When the reaction HfCl4 → HfCl3* + Cl* at a full inhibitor layer of pyridine (bound by pyridine → C5H4N* + ½ H2; 4.7 per nm²), less one molecule per cell, on clean Cu(111) (surface cell area 1.48 nm², p = 10 Pa) is calculated with transition-state theory on optB88-vdW//r2SCAN+rVV10 (remark: not checked against measurements; from a constrained structure, not a true saddle; the inhibitors move aside, over an unknown barrier; the product can fall back, so it assumes a further step that takes 1 s; the top may be a constrained point on the way into the layer; with estimated vibrations), the log10 of the net turnover frequency in s⁻¹ at 150 °C, neglecting competing reactions is -6.3, the log10 of the net turnover frequency in s⁻¹ at 250 °C, neglecting competing reactions is -7.4 and the log10 of the net turnover frequency in s⁻¹ at 350 °C, neglecting competing reactions is -8.2.
We ran transition-state theory on HSE06-D3(BJ)//r2SCAN+rVV10 on tris(acetylacetonato)iridium adsorbed on a full inhibitor layer of (dimethylamino)trimethylsilane (bound by SiMe3(NMe2) + H* → SiC3H9* + C2H7N; 2.8 per nm²), less one molecule per cell, on a-SiO₂ with a surface OH coverage of 4.1 per nm² (surface cell area 1.45 nm²) (remark: not checked against measurements; one patch of a glass that a learned potential made; the slab has a lower form; with estimated vibrations) and found that its E_a(molecular desorption, 250 °C) in the Arrhenius rate law is 0.78 eV, its common logarithm of k_des in s⁻¹ for the molecularly adsorbed species leaving intact at 150 °C is 9.5, its common logarithm of k_des in s⁻¹ for the molecularly adsorbed species leaving intact at 250 °C is 11.4 and its common logarithm of k_des in s⁻¹ for the molecularly adsorbed species leaving intact at 350 °C is 12.5.
We ran PBEsol ΔSCF on r2SCAN+rVV10 geometries on a Ge atom (in GeH3; bonded to 3 H, and to Ge of the surface) of reacted GeH4 (split into GeH3 (on Ge) and H (on Ge)) on clean Ge(100)-p(2×2) with buckled dimers (surface concentration Γ = 0.78 nm⁻²) (remark: its lab check passed, but had no case like this; a 3p hole stands in for the 3d one; other products may be lower) and found that its binding energy E_b of the germanium 3d5/2 level with respect to the vacuum level of the surface without adsorbates (calibrated to one measured line) is 34.74 eV and its Ge 3d5/2 CLS relative to the substrate component is 0.92 eV.
We ran PBEsol on Hᵢ in 2H-tungsten diselenide (2H polytype, at the measured lattice, charge +1, D3h symmetry, local vibrational mode: the 2nd highest of 2) and found that its harm. freq. is 702 cm⁻¹.
When the reaction [C6H4N3]* + Mo(CO)6 → [C6H4N3]Mo(CO)5* + CO at a full inhibitor layer of benzotriazole (bound by benzotriazole + OH* → C6H4N3* + H2O; 3.6 per nm²), less one molecule per cell, on amorphous Al2O3 with 7.2 OH per nm² (1.11 nm² cell) is calculated with r2SCAN+rVV10 (remark: not checked against measurements; an unconfirmed saddle; one patch of a glass that a learned potential made; the slab has a lower form), the energy of the transition state with respect to the separated reactants is 0.69 eV and the E_a from the adsorbed state is 1.52 eV.
When perovskite KTaO3 ((001) film at +2% biaxial strain, space group Amm2, pseudocubic axes a ≤ b) is calculated with PBEsol on r2SCAN+rVV10 geometries (remark: not checked against measurements), the a-axis Born effective charge averaged over the K atoms is 1.17 e, the bb component of the Born effective charge tensor averaged over K sites is 1.17 e, the mean cc component of the Born effective charge tensor of K is 1.16 e, the a-axis Born effective charge averaged over the Ta atoms is 7.67 e, the bb component of the Born effective charge tensor averaged over Ta sites is 7.67 e and the mean cc component of the Born effective charge tensor of Ta is 8.51 e.
When the reaction SiCl3CH3* → SiCl2CH3* + Cl* on Ni-terminated δ-Ni2Si(100) (axes b < a < c) is calculated with rev-vdW-DF2 (remark: not checked against measurements), the ΔE of reaction with adsorbates at infinite separation is -0.98 eV.
When interstitial H at the extrinsic stacking fault on (111) in Si [Fd-3m] (charge +1) is calculated with r2SCAN (VASP), the QTAIM charge q(H) on the minimum-energy site in or adjoining the fault is -0.7 e, the distance from H to its nearest Si neighbor at the most energetically favorable site within or next to the fault is 1.591 Å, the QTAIM charge of H at a site remote from the fault is -0.7 e and the d_min(H–Si) far from the fault is 1.585 Å.
We ran PBEsol on Sc/Cl co-substituted anatase TiO₂ with 1 Sc on the Ti sublattice and 1 Cl on the O sublattice per 8 f.u. (lowest-energy config. found, stress σ = 0, s.g. P1, ideal anatase axes a ≤ b) (remark: the same calculation in r2SCAN+rVV10 missed its lab check; functionals give different space groups; the cell is polar, so this may be a frozen ferroelectric's response) and found that its a-axis soft-mode frequency is 137 cm⁻¹, its frequency of the b-polarised soft phonon is 55 cm⁻¹, its soft-mode frequency along the c axis is 335 cm⁻¹, its soft-mode fraction of the ionic dielectric constant along a is 0.29, its soft-mode dielectric strength normalised to the sum over all polar phonons (E ∥ b) is 0.38 and its relative contribution of the soft mode to the lattice dielectric constant along c is 0.21.
We ran PBEsol on r2SCAN+rVV10 geometries on La in place of Hf at the 180° domain wall on (100) in polar orthorhombic (Pca21) HfO2 (with the tetragonal pattern kept and the polar layers in register, charge -1, defect at (0.5, 0, 0.5) of the non-polar parent's cell, one defect per 51 Å² of wall) (remark: not checked against measurements; the fixed cell favours places midway through a step; uncorrected for its images' field, which can attract the wall) and found that its trapping energy of the defect at the domain wall, positive if attractive is 0.078 eV.
When TaCr₂ [Fd3̄m] (at the r2SCAN equilibrium geometry) is calculated with HSE06, the ballistic-limit conductance per cross-sectional area, current crossing the (001) plane is 0.687 ×10¹⁵ S/m², the ballistic-limit conductance per cross-sectional area, current crossing the (110) plane is 0.704 ×10¹⁵ S/m² and the ballistic-limit conductance per cross-sectional area, current crossing the (111) plane is 0.710 ×10¹⁵ S/m².
When Sc in place of Al paired with Sc in place of Al at the 180° domain wall on (11-20) in wurtzite AlN (the armchair inversion boundary, charge 0, defect at (0.333, 0.667, 0) and (-0.333, 0.333, -0.5) of the non-polar parent's cell, one defect per 107 Å² of wall) is calculated with r2SCAN+rVV10 (remark: not checked against measurements), the trapping energy of the defect at the domain wall, positive if attractive is 0.110 eV and the magnitude of the defect energy difference between the two domains is 0.000 eV.
When Ta(NH₂)(HF) adsorbed on the N-terminated (101̄1) surface of ε-TaN is calculated with rev-vdW-DF2 (remark: this method missed its lab check; some starts fell apart, so it may be short-lived), the formation energy referenced to solid Ta and gas-phase HF, NH₃ and H₂ is -1.22 eV.
When the gas-phase dissociation SnCl3(OSiMe3)⁺ → SnCl2(OSiMe3) + Cl⁺ is calculated with ωB97M-V//ωB97X-D3(BJ) (remark: not checked against measurements), the dissociation energy D_0 is 7.30 eV.
We ran r2SCAN+rVV10 on CH₄ on H-terminated diamond(100)-(2×1), one H per dimer atom (undissociated, 0.99 molecules/nm²) (remark: not checked against measurements) and found that its ΔE_ads (negative means binding) is -0.11 eV.
We ran HSE06 on Cl on C's site in 4H-SiC [P63mc] (on the hexagonal site of C, net spin 0 μB at charge +3 and 1 μB at charge +2, in a metastable form at charge +3) and found that its E(+3/+2) - E_VBM is 1.80 eV and its E_CBM - E(+3/+2) is 1.34 eV.